DFT results

monoclinic ZrO2, Os_Zr defect, charge -3, spin 1/2, about C1 symmetry, nucleus: Zr with 7 O at 2.10 to 2.25 Å, 2.9 Å from the atom with the most spin | r²SCAN on HSE06 geometries (remark: hardly checked against measurements for such a metal; this charge is never the stable one; the isotropic part lacks core polarization; in a test radical the isotropic part was over 25% off the all-electron value) | anisotropic component (A∥ − A_iso)/2 of the ⁹¹Zr hyperfine tensor: 1.15 MHz
Hf1 O4 Zr1 in Pc, (Y_Hf + Al_Hf) complex, polar orthorhombic phase, Hf and Zr in alternate (001) planes, charge -1, spin 1/2, about C1 symmetry, nucleus: Zr with 7 O at 2.02 to 2.33 Å, 2.33 Å from the atom with the most spin | PBEsol on HSE06 geometries (remark: this charge is never the stable one; the isotropic part lacks core polarization) | anisotropic component (A∥ − A_iso)/2 of the ⁹¹Zr hyperfine tensor: -0.36 MHz